DD-PBE0 on HSE06 geometries predicts that an As_Al center in wurtzite AlN (charge -1, spin 1/2, about Cs symmetry, nucleus: Al with 4 N at 1.87 to 1.88 Å, 3.2 Å from the atom with the most spin, mean of 2 alike) (remark: this charge is never the stable one; the isotropic part lacks core polarization) has an isotropic ²⁷Al HFCC of 5.37 MHz and a ²⁷Al dipolar hyperfine coupling b (A∥ = a_iso + 2b) of 0.59 MHz.
r2SCAN on HSE06 geometries gives an Alᵢ center in corundum (Al₂O₃) (charge -2, spin 1/2, about C3 symmetry, nucleus: Al with 3 O at 1.81 Å and 1 Al at 2.25 Å, 4.67 Å from the atom with the most spin) (remark: the state is in doubt; the isotropic part lacks core polarization) an isotropic ²⁷Al HFCC of 13.8 MHz and a ²⁷Al dipolar hyperfine coupling b (A∥ = a_iso + 2b) of 1.17 MHz.